Computed values

rev-vdW-DF2 gives the decomposition of SiH2Cl2* to SiHCl2* + H* over Ni/Si-terminated NiSi(111) in the presence of coadsorbed PF3 (2.6 nm⁻²) (slab cell with a surface area of 1.16 nm²) (remark: not checked against measurements) a reaction energy E_rxn, non-interacting separate adsorbates of -1.31 eV.

HISS gives the H-Si pair (H_i–Si_Al) in sapphire (Al2O3) (total magnetic moment 0 μB for q = +2 and 1 μB for q = +1) (remark: it has rearranged away from the named sites; one charge is never the lowest (negative U); the pair isn't bound at some charges; one vibration describes it poorly; from an extrapolated curve; such values missed their lab check) an electron–phonon coupling strength (Huang–Rhys factor) in charge state +1, from the geometry of charge state +2 of 59.

harmonic transition-state theory on rev-vdW-DF2 gives the reaction Al(N(CH3)2)3* + ZrBr4* → Al(N(CH3)2)3Br* + ZrBr3* on Al-terminated D023-ZrAl3(110) (remark: this method missed its lab check on barriers) a 200 °C forward rate constant per site at unit coverages, log10(k/s⁻¹) of -1.4, a 300 °C forward rate constant per site at unit coverages, log10(k/s⁻¹) of 1.2, a 400 °C forward rate constant per site at unit coverages, log10(k/s⁻¹) of 3.0 and a log10 of the backward rate constant in site⁻¹ s⁻¹ at 300 °C and unit coverages of 9.5.

rev-vdW-DF2 predicts that the reaction SiH2N(C(CH3)(NCH3))(CH3)* → SiHN(C(CH3)(NCH3))(CH3)* + H* on Co/Si-terminated CoSi2(110) (remark: this method missed its lab check) has a forward activation barrier from the adsorbed reactant of 0.13 eV.

PBEsol on HSE06 geometries gives K incorporated on the Al sublattice (KAl) in wurtzite AlN in P6_3mc (spin-3/2 defect with charge +1 in a roughly C_3v configuration) (remark: a state with opposed spins is lower; the ground state is unsure) a summed spin population Σρ(Al) of 0.05 electrons, a summed spin population Σρ(K) of 0.14 electrons and a summed spin population Σρ(N) of 2.81 electrons.

PBEsol on HSE06 geometries predicts that the Ti-Cl pair (TiSi–ClC) in 4H-CSi (4H polytype, charge 0, spin 1/2, on the quasi-cubic site of C and the quasi-cubic site of Si, about Cs symmetry, nucleus: Cl with 2 Si at 2.22 to 2.24 Å and 1 Ti at 2.41 Å, part of the defect, 2.41 Å from the atom with the most spin) (remark: the ground state is unsure) has a quadrupolar coupling constant C_Q of chlorine-35 of 18.7 MHz and a Voronoi atomic spin population ρ of 0.036 electrons.

harmonic transition-state theory on rev-vdW-DF2 gives the CCHCHCHC* → CHCHCHC* + C* step on the mixed Mo/Si-terminated (110) surface of tetragonal MoSi2 (remark: this method missed its lab check on barriers) a 200 °C forward rate constant, log10(k/s⁻¹) of 1.4, a 300 °C forward rate constant, log10(k/s⁻¹) of 3.5, a 400 °C forward rate constant, log10(k/s⁻¹) of 5.0 and a log10 of the backward rate constant in site⁻¹ s⁻¹ at 300 °C and unit coverages of 3.9.

r2SCAN+rVV10 with HSE06 band edges predicts that interstitial W (W_i) in ordered Mg0.75Cd0.25Te in P-43m (alloy with an ordered atomic arrangement) (remark: a lower state may be missing; such peaks were too low in GaN) has a PL peak position for radiative hole capture by the +1 charge state of 1.22 eV.